DFT results

We ran r²SCAN on Nb₂Mo₄Co₃Ru₃ in Pmm2, orthorhombic (1 + 1 superlattice) (remark: doubtful: it includes the strain energy of another functional's geometry) and found that its ΔH_f is 0.23 eV/atom. We ran BEEF-vdW on Hf₂Zr₂C in P4/mmm, tetragonal (3 + 3 superlattice) and found that its ΔH_f is -0.27 eV/atom. We ran r²SCAN on TiCoGe in Pnma, orthorhombic and found that its ΔH_f is -0.57 eV/atom. We ran GGA-PBEsol on TiHfCN in C2/m, monoclinic and found that its ΔH_f is -1.44 eV/atom. We ran GGA-PBEsol on PdPtNi₆ in P-6m2, hexagonal (1 + 1 superlattice) and found that its ΔH_f is 0.00 eV/atom. We ran mBEEF on Li₂LaYCu₄P₄ in P-3m1, trigonal (1 + 1 superlattice) (remark: doubtful: it includes the strain energy of another functional's geometry) and found that its ΔH_f is -0.87 eV/atom. We ran r²SCAN on SrCaCo₄Ga₄ in P2/c, monoclinic (2 + 2 superlattice) and found that its ΔH_f is -0.15 eV/atom. When YSn in Cmcm, orthorhombic is calculated with GGA-PBEsol, the ΔH_f is -0.85 eV/atom.